Compound; Symmetry; Case; Method; Remark; Result
N-doped Σ7 (321)[-111] symmetric tilt grain boundary in fcc Cu; -; solute coverage of one atom per 0.96 nm²; RPBE; only its sign in r2SCAN was checked against measurements; Rice-Wang change in the work of separation per solute atom (negative if embrittling) (solute left where the cleavage finds it) -0.42 eV
gas-phase dissociative electron attachment e⁻ + SiCl3(hmds) → SiCl2(hmds)⁻ + Cl; -; hmds: bis(trimethylsilyl)amido; B2GP-PLYP-D3(BJ)//ωB97X-D3(BJ); not checked against measurements; thermochemical threshold energy at 0 K 2.33 eV
wurtzite AlN; -; C replacing N next to Sc replacing Al, charge-state-specific ground-state geometry; r²SCAN; not checked against measurements; "relaxation volume (charge 0) 10.2 Å³; slope of the formation energy with tensile biaxial strain in the (001) plane (charge 0) -307 meV/%; slope of the formation energy with tensile strain under uniaxial stress along [100] (charge 0) -109 meV/%"
NH3* dissociation to NH2* + H* on Br/Mo(321) with 7.2 Br atoms/nm²; -; A = 1.11 nm²; r²SCAN+rVV10//rev-vdW-DF2; "the same calculation in rev-vdW-DF2 missed its lab check on clean surfaces' barriers; any barrier to entering the layer is left out"; energy of the transition state relative to the gas-phase reactant -0.30 eV
isolated Pb adatom on Au(111); -; -; PBEsol; the same calculation in r2SCAN+rVV10 missed its lab check on barriers; hopping diffusion barrier in the easiest direction 0.105 eV
(V_O + H) near the interface of amorphous SiO2 with overlying monoclinic HfO2(001); -; 2.5 Å inside the m-HfO2 layer, measured from interface 1; HSE06; "one site in one model; a metastable level; the passivant doesn't stay bonded at the defect; a nearby site is lower; a lower state of another sort isn't counted; its depth differs with its charge; this method missed its lab check"; transition level above valence band of monoclinic HfO2 (+2/+1) 2.13 eV
Si-O bond breaking by HF2⁻(aq) in SiO2 modeled as a Si(OH)3-OSi(OH)2F cluster; -; explicit solvation by 3 further H2O, 1 mol dm⁻³ etchant, by an associative mechanism; r²SCAN-D4/SMD//B3LYP-D4; this method missed its lab check; "Gibbs energy barrier at 25 °C (largest rise from the reactants or any minimum reached first) 54.9 kJ/mol; log10 of the Eyring rate per bond in s⁻¹ (25 °C, 1 mol/L of etchant) 3.2"
gaseous LaCp2H⁻; -; doublet, anion of: bis(cyclopentadienyl)hydridolanthanum; ωB97X-D3(BJ); -; "Hirshfeld charge on the La atom 0.15 e; Hirshfeld charge on each cyclopentadienyl ligand -0.43 e; Hirshfeld charge on the lone H on the central La -0.30 e; Hirshfeld spin population on the La atom 0.80; Hirshfeld spin population on each cyclopentadienyl ligand 0.10; Hirshfeld spin population on the lone H on the central La 0.00"
zinc-blende InP; -; Be replacing In next to a P antisite on the In site, Cs-symmetric defect, net charge +1; RPBE at r²SCAN's lattice; "further local modes may be missing; the cell may be too small"; "mean distance from Be to 3 P neighbours (for the defect's Be, 64-site cell, one k-point) 2.226 Å; mean distance from P to 4 P neighbours (for the defect's P, 64-site cell, one k-point) 2.277 Å"
polar Pca2_1 Hf0.5Zr0.5O2(001) slab between the Ti faces of two TiN(111) electrodes shorted together; -; 8 cation planes thick, ordered alloy, rock-salt TiN strained to fit the film, abrupt single-domain model, polarization counted from cubic fluorite, polarized from bottom to top, with one added O atom between cation planes 5 and 6 from the bottom, one per 79 Å², neutral cell, planes counted from the interface that the polarization points away from; r²SCAN+rVV10; "not checked against measurements; the added atom left the layer that it was put in; the film became distorted at an interface"; "out-of-plane polar cation-anion offset in cation plane 2 0.26 Å; out-of-plane polar cation-anion offset in cation plane 3 0.27 Å; out-of-plane polar cation-anion offset in cation plane 4 0.28 Å; out-of-plane polar cation-anion offset in cation plane 5 0.28 Å; out-of-plane polar cation-anion offset in cation plane 6 0.28 Å; out-of-plane polar cation-anion offset in cation plane 7 0.17 Å"
bare θ-TaN(0001), ending in Ta; -; "surface Ta atom (bonded to H and 3 N, and to C and Si of the adsorbate; 0.1 Å above the adsorbate-free surface's top heavy atom) beside reacted SiMe3(NMe2) (split into C4H12NSi (on Ta), CH2 (on Ta) and H (on Ta)), adsorbate coverage of 1.12 per nm²"; r²SCAN ΔSCF on r²SCAN+rVV10 geometries; "its lab check passed, but had no case like this; the surface is metastable, as it has a lower form; other products may be lower"; "core-level Ta 4f7/2 binding-energy shift (relative to the substrate's own line) -0.82 eV; initial-state part of the Ta 4f7/2 shift (relative to the substrate's own line) -0.42 eV; final-state (screening) part of the Ta 4f7/2 shift (relative to the substrate's own line) -0.40 eV"
wurtzite GaN; -; Sc replacing Ga next to a N vacancy defect, charge +2, spin 1/2, about Cs symmetry, nucleus: Ga with 3 N at 1.88 to 1.90 Å, 3.34 Å from the atom with the most spin, mean of 2 alike; DD-PBE0 on HSE06 geometries; the isotropic part lacks core polarization; "isotropic ⁶⁹Ga hyperfine coupling a 21.5 MHz; axial ⁶⁹Ga hyperfine coupling b (A∥ = a + 2b) 27.6 MHz"
PtAl2; Fm-3m; fluorite-type structure, in tension along [221], other stresses relaxed; r²SCAN; "this method missed its lab check; in r2SCAN an instability sets in before the peak"; "ideal tensile strength (first peak of the true stress) 20.0 GPa; ratio of the ideal strength to the Young's modulus 0.154"
alpha-Al2O3; R-3c; Ca replacing Al next to Ge replacing Al, charge +1, spin 1/2, about C1 symmetry, nucleus: O with 4 Al at 1.84 to 1.98 Å, 2.8 Å from the atom with the most spin; HSE06; -; net p spin on the atom (in its PAW sphere) 0.020 electrons
hexagonal La2O3; -; Hf replacing La next to an O vacancy defect, charge 0, spin 1/2, on the O site with 4 La at a mean 2.39 Å, about Cs symmetry, nucleus: La with 6 O at 2.37 to 2.79 Å, with the most spin, mean of 2 alike; HSE06; this charge is never the stable one; "net spin on the atom (in its Voronoi cell) 0.133 electrons; net s spin on the atom (in its PAW sphere) 0.001 electrons; net p spin on the atom (in its PAW sphere) 0.005 electrons; net d spin on the atom (in its PAW sphere) 0.048 electrons; net f spin on the atom (in its PAW sphere) 0.008 electrons"
Lu2Ni2Al; Immm; -; r²SCAN+SOC; not checked against measurements; "ballistic conductance per area (across the (111) plane) 0.589 ×10¹⁵ S/m²; ballistic conductance per area (mean over all planes) 0.543 ×10¹⁵ S/m²"
substitutional defect (OH)_Te in an unsupported 2H-WTe2 monolayer; -; -; r²SCAN+rVV10; "the same atoms are lower as another defect; not checked against measurements"; formation energy when neutral (from O2 gas, H2 gas and solid Te) -1.43 eV
interstitial oxygen close to the interface of o-Hf0.5Zr0.5O2(100) with amorphous Al2O3; -; 0.6 Å into the orthorhombic Hf0.5Zr0.5O2 from interface 1, bonded to 1 Hf + 1 O + 1 Zr at charge 0, bonded to 2 Al + 1 Hf + 1 Zr at charge -2, Fermi level at the VBM of orthorhombic Hf0.5Zr0.5O2, against O2 molecules; HSE06; "one site in one model; the defect moves or rebonds away from this site; not checked against measurements"; formation energy (charge -1) 4.16 eV
Pb2ZrTiO6; R3m; Pd replacing Ti; r²SCAN; the spin is unsure; "unpaired electrons (charge 0) 0.0; unpaired electrons (charge -1) 1; unpaired electrons (charge -2) 2; unpaired electrons (charge -4) 0.0; local moment on the Pd atom (charge -1, in its PAW sphere) 0.63 μB; local moment on the Pd atom (charge -2, in its PAW sphere) 1.36 μB"
the aqueous cleavage of the Si-O bond of Si(OSiH3)3-OSiH3 (a cluster model of SiO2) by two HF; -; 3 further explicit waters, etchant at 1 mol/L, its parts already together, associative path; r²SCAN-D4/SMD//B3LYP-D4; this method missed its lab check; Gibbs energy of the product complex relative to the separated reactants (25 °C) 32.5 kJ/mol
cyclo[C(CH3)(SiCl3)CHCHCHCH] on Sc/Si-terminated (010)-oriented ScSi (axes chosen so that c < a < b); -; -; optB88-vdW//rev-vdW-DF2; "the same calculation in rev-vdW-DF2 missed its lab check on binding energies; some starts fell apart, so it may be short-lived"; "harmonic free energy of adsorption at 10 Pa (200 °C) -0.22 eV; harmonic free energy of adsorption at 10 Pa (300 °C) 0.07 eV; harmonic free energy of adsorption at 10 Pa (400 °C) 0.37 eV"
reaction Al(CH2CHCH2)(N(CH3)2)* → Al(N(CH3)2)* + CH2CHCH2* on Al-terminated NiAl(100); -; -; rev-vdW-DF2; -; "Al-C distance in the transition state (breaking bond) 2.67 Å; magnitude of the transition state's imaginary frequency (rigid slab) 234 cm-1; zero-point correction to the forward barrier -0.05 eV"
3C-SiC; F-43m; B on C's site next to B on Si's site, 3C polytype, charge -1, spin 1/2, about C3v symmetry, nucleus: Si with 3 C at 1.89 to 1.92 Å and 1 B at 1.93 Å, 1.93 Å from the atom with the most spin, mean of 3 alike; DD-PBE0 on HSE06 geometries; -; net spin on the atom (in its Voronoi cell) 0.013 electrons
As on Ga's site near the interface of Al2O3 on cation-terminated In0.5Ga0.5As(001); -; 3.1 Å into the In0.5Ga0.5As from interface 1, the upper cation-terminated (001) face of In0.5Ga0.5As against Al2O3, at a site bonded to 4 As; HSE06; "one site in one model; the defect moves or rebonds away from this site; this method missed its lab check"; "transition level above valence band of In0.5Ga0.5As (+1/0) 0.43 eV; transition level below conduction band of In0.5Ga0.5As (+1/0) 0.09 eV; transition level above valence band of amorphous Al2O3 (+1/0) 2.81 eV; transition level below conduction band of amorphous Al2O3 (+1/0) 2.62 eV"
BCl3 adsorbed on Co(0001) bearing a monolayer H overlayer in fcc hollows; -; coverage 1.19 × 10¹⁴ cm⁻², molecular state; r²SCAN+rVV10; -; "deformation energy of the surface 0.00 eV; deformation energy of the adsorbate 0.00 eV; interaction energy of the deformed adsorbate and surface -0.40 eV; nonlocal dispersion term of the adsorption energy -0.30 eV; zero-point energy change on adsorption 0.01 eV; highest harmonic wavenumber of the adsorbate 942 cm-1"
a-InGaO (In:Ga = 1:1); -; O atom (bonded to 4 In at 2.11 to 2.33 Å), pristine, quenched model 8; LAK on r²SCAN geometries; "such values missed their lab check; a learned potential made the glass"; quadrupole coupling C_Q of ¹⁷O -1.51 MHz
Cd-doped Si (Fd-3m, 3.12 at.% substitutional Cd, 1.5×10²¹ cm⁻³); -; periodic impurity array (q = 0), undoped r2SCAN latt. params., site sym. -43m; r²SCAN; not checked against measurements; "mean nearest-neighbor distance of Cd 2.520 Å; displacement of Cd from the lattice site 0.00 Å; mean nearest-neighbor distance of the replaced atom in the undoped host 2.357 Å"
rock-salt MgO; -; N replacing O next to a Mg vacancy defect, charge +1, spin 1, about Cs symmetry, nucleus: N with 1 O at 1.30 Å and 1 Mg at 2.17 Å, part of the defect and with the most spin; HSE06; -; net p spin on the atom (in its PAW sphere) 0.977 electrons
HCN on Si-terminated tetragonal WSi2(112) with 12.1 preadsorbed N atoms per nm²; -; A = 1.24 nm²; rev-vdW-DF2; "this method missed its lab check on clean surfaces; the surface itself rearranges; the layer rearranges into a lower form than its reference; the layer has a lower arrangement that the search missed; may include a further rebuilding of the surface"; adsorption energy (negative if bound) -2.15 eV
H/Si(111) at 1 ML on top Si sites with 5.2 H atoms per nm² swapped for Br; -; one impact of a neutral 25 eV Ar atom, polar angle 0°, aim 0.1 Å from highest Si, trajectory clearing H at 1.5 Å above the top by 0.11 Å and Si at the top by 0.10 Å, T_slab = 0 K, depth origin at the host's highest atom, positive downward; r²SCAN molecular dynamics; one trajectory, not a mean; "kinetic energy of the projectile (at 35.3 fs) 8.55 eV; kinetic energy of the projectile (at 47.2 fs) 3.13 eV; kinetic energy of the projectile (at 154.3 fs) 0.14 eV; kinetic energy of the projectile (at 260.7 fs) 1.59 eV; kinetic energy of the projectile (at 300.9 fs) 2.18 eV; kinetic energy of the projectile (at 357 fs) 2.21 eV"
aqueous conversion of [Hg(NH2OH)2(H2O)3]²⁺ (distorted square pyramidal, singlet, ligand bound by 2 amine N, protonated at O on N ×2) to [Hg(NH2OH)2(H2O)]²⁺ (T-shaped, singlet, ligand bound by 2 amine N, protonated at O on N ×2); -; "balanced by liquid water; ligand, in any protonation state: hydroxylamine"; PBE0-D3(BJ)/SMD//B3LYP-D4 with no outer waters; not checked against measurements; standard Gibbs energy change at 25 °C 13.5 kJ/mol
anatase (TiO2); -; F replacing O next to Y replacing Ti, +1 charge state, S = 1/2, near-C2v symmetry; DD-PBE0 on HSE06 geometries; a lower, rearranged state exists; "net spin on all the F atoms 0.00 electrons; net spin on all the O atoms 1.05 electrons; net spin on all the Ti atoms -0.05 electrons; net spin on all the Y atoms 0.00 electrons"